Task: estimate the r2SCAN+SOC result for LaTaNbRu3 in I4/mmm (remark: doubtful: the cell and its end members may not have kept one structure).
Answer: ΔE_mix vs. P4/mmm LaNb2Ru3 and P4/mmm LaTa2Ru3 0.946 meV/atom